Computed values

1. gas-phase reaction Ni(tmeda)Cl2 → Ni(tmeda)Cl + Cl, tmeda: tetramethylethylenediamine: RPBE//PBE0-D3(BJ) (remark: not checked against measurements) enthalpy of reaction at 298 K 286.6 kJ mol⁻¹
2. gas-phase reaction WO2Br2 + SiH4 → WO2HBr + SiH3Br: ωB97M(2)//PBE0-D3(BJ) (remark: not checked against measurements) enthalpy of reaction at 298 K 54.4 kJ mol⁻¹
3. gas-phase reaction GaMe3 + H2O → GaMe2(OH) + CH4: ωB97M(2)//PBE0-D3(BJ) (remark: not checked against measurements) enthalpy of reaction at 298 K -87.9 kJ mol⁻¹
4. the gas-phase ligand exchange WOCl4 + BH3 → WH(O)Cl3 + BH2Cl: CCSD(T)//ωB97X-D3(BJ) (remark: not checked against measurements) ΔH_rxn at 298 K -22.2 kJ mol⁻¹
5. gas-phase reaction Si(nPr)Cl3 + H2O → SiCl3(OH) + C3H8: CCSD(T)//PBE0-D3(BJ) enthalpy of reaction at 298 K -87.5 kJ mol⁻¹
6. gas-phase reaction Zn(OEt)2 + NH3 → Zn(NH2)(OEt) + EtOH: ωB97M-V//PBE0-D3(BJ) (remark: not checked against measurements) enthalpy of reaction at 298 K 14.5 kJ mol⁻¹, Gibbs free energy of reaction at 298 K and 1 bar 6 kJ mol⁻¹, Gibbs free energy of reaction at 500 K and 1 bar -2 kJ mol⁻¹, Gibbs free energy of reaction at 700 K and 1 bar -11 kJ mol⁻¹
7. the gas-phase reaction AlH2Cl → AlH + HCl: ωB97M(2)//PBE0-D3(BJ) (remark: not checked against measurements) enthalpy of reaction at 298 K 271.7 kJ mol⁻¹
8. gas-phase reaction RuCp(dmpd) + NH3 → Ru(dmpd)(NH2) + CpH, dmpd: 2,4-dimethylpentadienyl: r²SCAN-D4//PBE0-D3(BJ) (remark: not checked against measurements) enthalpy of reaction at 298 K 221.1 kJ mol⁻¹
9. protolytic elimination of H2 from SiHCl3 + HI to form SiCl3I in the gas phase: PBE0-D3(BJ)//ωB97X-D3(BJ) ΔH_rxn at 298 K -58.1 kJ mol⁻¹
10. gas-phase abstraction Ir(acac)(CO)2 + H → Ir(CH3C(O)CHC(CH2)O)(CO)2 + H2, acac: acetylacetonate: PW6B95-D3(BJ)//ωB97X-D3(BJ) (remark: the same calculation in ωB97M-V missed its lab check on transition metals' reaction enthalpies) ΔH_rxn at 298 K -44.4 kJ mol⁻¹
11. the gas-phase reaction Si(nPr)(OMe)3 + HF → SiF(OMe)3 + C3H8: PBE0-D3(BJ) enthalpy of reaction at 298 K -142.7 kJ mol⁻¹, entropy of reaction, ΔS_rxn (T = 298 K, P = 1 bar) 15 J/(mol K)
12. the gas-phase abstraction RuF5 + H → RuF4 + HF: PW6B95-D3(BJ)//ωB97X-D3(BJ) (remark: the same calculation in ωB97M-V missed its lab check on transition metals' reaction enthalpies) ΔH_rxn at 298 K -309.6 kJ mol⁻¹
13. gas-phase reaction Hf(NEtMe)4 + H2S → Hf(NEtMe)3(SH) + HNEtMe: ωB97M(2)//PBE0-D3(BJ) (remark: not checked against measurements) enthalpy of reaction at 298 K -43.4 kJ mol⁻¹
14. gas-phase reaction between MoO2Cl2 and N2H4 yielding the addition product MoO(NH2NH)(OH)Cl2: ωB97M-V//ωB97X-D3(BJ) (remark: not checked against measurements) ΔH_rxn at 298 K -31.8 kJ mol⁻¹, reaction free energy ΔG at 100 °C and 1 bar 34.6 kJ mol⁻¹, reaction free energy ΔG at 200 °C and 1 bar 52.2 kJ mol⁻¹, reaction free energy ΔG at 300 °C and 1 bar 69.6 kJ mol⁻¹, reaction free energy ΔG at 400 °C and 1 bar 86.7 kJ mol⁻¹
15. the gas-phase reaction GeH3Et → GeH2 + C2H6: CCSD(T)//PBE0-D3(BJ) (remark: not checked against measurements) enthalpy of reaction at 298 K 131.9 kJ mol⁻¹
16. gas-phase reaction Hf(N(CH3)2)4 → Hf(N(CH3)2)3(CH3N) + CH3: RPBE//PBE0-D3(BJ) (remark: not checked against measurements) enthalpy of reaction at 298 K 280.4 kJ mol⁻¹